Within rev-vdW-DF2, an ordered monolayer of the amine C8H19N (R-NH2 → RNH2*, R = octyl) on bare MgO(100) (3.79 molecules per nm², 1 per cell) (remark: this kind of calculation missed its lab check; such tilts were far too large) is found to have a tilt of the tails from the surface normal of 50 degrees.

An ordered monolayer of the alcohol C12H26O (R-OH → RO* + H*, R = dodecyl, H* on a surface anion) on clean (11̄02) facet of α-phase Al₂O₃ (4.11 molecules per nm², 1 per cell) was studied in rev-vdW-DF2 (remark: this kind of calculation missed its lab check; such tilts were far too large), where its tilt of the tails from the surface normal equals 46 degrees.

Within rev-vdW-DF2, an ordered monolayer of the amine C6H7N (R-NH2 → RNH2*, R = phenyl) on β-Ga₂O₃, clean (010) surface (1.46 molecules per nm², 1 per cell) (remark: this kind of calculation missed its lab check; such tilts were far too large) is found to have a tilt of the tails from the surface normal of 55 degrees.

Within rev-vdW-DF2, an ordered monolayer of the phosphonic acid C4H11O3P (R-PO(OH)2 → RPO3H* + H*, R = butyl, H* on a surface anion) on bare tetragonal SrTiO3(001), SrO-ended (3.3 molecules per nm², 1 per cell) (remark: this kind of calculation missed its lab check; such tilts were far too large; protons moved, so the layer isn't quite the equation's product) is found to have a tilt of the tails from the surface normal of 80 degrees.

An ordered monolayer of the amine C10H6F17N (R-NH2 → RNH2*, R = 1H,1H,2H,2H-perfluorodecyl) on bare (101̄0)-oriented AlN surface (2.16 molecules per nm², 1 per cell) was studied in rev-vdW-DF2 (remark: this kind of calculation missed its lab check; such tilts were far too large; protons moved, so the layer isn't quite the equation's product), where its tilt of the tails from the surface normal equals 58 degrees.

An ordered monolayer of the thiol C11H24S (R-SH → RS* + H*, R = undecyl, H* on a surface anion) on bare wurtzite ZnO(10-10) (2.98 molecules per nm², 1 per cell) was studied in rev-vdW-DF2 (remark: this kind of calculation missed its lab check; such tilts were far too large), where its tilt of the tails from the surface normal equals 59 degrees.

Within rev-vdW-DF2, an ordered monolayer of the phosphonic acid C18H39O3P (R-PO(OH)2 → RPO3H* + ½ H2, R = octadecyl) on bare θ-TaN(0001), Ta termination (4.48 molecules per nm², 1 per cell) (remark: this kind of calculation missed its lab check; such tilts were far too large) is found to have a tilt of the tails from the surface normal of 40 degrees.

Within rev-vdW-DF2, an ordered monolayer of the phosphonic acid C12H27O3P (R-PO(OH)2 → RPO3* + H2, R = dodecyl) on clean Ni(111) (4.81 molecules per nm², 1 per cell) (remark: this kind of calculation missed its lab check; such tilts were far too large) is found to have a tilt of the tails from the surface normal of 36 degrees.

Within rev-vdW-DF2, an ordered monolayer of the amine C18H39N (R-NH2 → RNH2*, R = octadecyl) on bare Al(111) (4.84 molecules per nm², 1 per cell) (remark: this kind of calculation missed its lab check; such tilts were far too large) is found to have a tilt of the tails from the surface normal of 34 degrees.

An ordered monolayer of the alkene C12H7F17 (Ge-H* + R-CH=CH2 → Ge-CH2CH2R*, R = 1H,1H,2H,2H-perfluorodecyl) on H-passivated Ge(111) surface with one H per top-layer Ge (2.41 molecules per nm², 1 per cell) was studied in rev-vdW-DF2 (remark: this kind of calculation missed its lab check; such tilts were far too large), where its tilt of the tails from the surface normal equals 52 degrees.

Within rev-vdW-DF2, an ordered monolayer of the carboxylic acid C11H5F17O2 (R-COOH → RCOO* + ½ H2, R = 1H,1H,2H,2H-perfluorodecyl) on clean Re(0001) (3.81 molecules per nm², 1 per cell) (remark: this kind of calculation missed its lab check; such tilts were far too large) is found to have a tilt of the tails from the surface normal of 31 degrees.

An ordered monolayer of the thiol C12H26S (R-SH → RS* + ½ H2, R = dodecyl) on bare TiC(100) (5.36 molecules per nm², 1 per cell) was studied in rev-vdW-DF2 (remark: this kind of calculation missed its lab check; such tilts were far too large), where its tilt of the tails from the surface normal equals 23 degrees.

An ordered monolayer of the phosphonic acid C12H27O3P (R-PO(OH)2 → RPO3H* + ½ H2, R = dodecyl) on bare (110)-oriented NiAl surface (4.33 molecules per nm², 1 per cell) was studied in rev-vdW-DF2 (remark: this kind of calculation missed its lab check; such tilts were far too large), where its tilt of the tails from the surface normal equals 38 degrees.

An ordered monolayer of the amine C6H7N (R-NH2 → RNH2*, R = phenyl) on bare Au(111) (3.43 molecules per nm², 1 per cell) was studied in rev-vdW-DF2 (remark: this kind of calculation missed its lab check; such tilts were far too large; without the herringbone reconstruction), where its tilt of the tails from the surface normal equals 54 degrees.

An ordered monolayer of the phosphonic acid C11H26NO3P (R-PO(OH)2 → RPO3H* + ½ H2, R = 11-aminoundecyl) on clean Rh(111) (4.02 molecules per nm², 1 per cell) was studied in rev-vdW-DF2 (remark: this kind of calculation missed its lab check; such tilts were far too large), where its tilt of the tails from the surface normal equals 48 degrees.

An ordered monolayer of the thiol C4H10S (R-SH → RS* + ½ H2, R = butyl) on clean Pd(111) (3.81 molecules per nm², 1 per cell) was studied in rev-vdW-DF2 (remark: this kind of calculation missed its lab check; r2SCAN+rVV10's magnetism here may be an artefact; such tilts were far too large), where its tilt of the tails from the surface normal equals 53 degrees.